Computed values

HSE06 hybrid DFT predicts that Lu2 O6 Te1 in #41 has a net magnetic moment μ of 0.00 μ_B/atom.
r2SCAN+rVV10 gives AgGaTe2 in I-42d a net magnetic moment μ of 0.00 μ_B/atom.